Calculated properties

r2SCAN+rVV10 gives a Hf atom (bonded to 4 Br, and to O of the surface) of intact adsorbed HfBr4 on dried a-SiO2 slab with a free OH coverage of 1.4 nm⁻² and strained Si exposed at the surface (coverage 0.69 per nm²) (remark: one small patch, and a learned potential made the glass; the surface is metastable, as it has a lower form; at best metastable, as a reacted form is lower) a min. Hf-Br bond distance of 2.46 Å, a maximum bond distance r_max(Hf–Br) of 2.52 Å, an adsorbate–surface Hf–O bond length of 2.29 Å and a perpendicular height above the outermost heavy atom of the adsorbate-free substrate of 0.7 Å.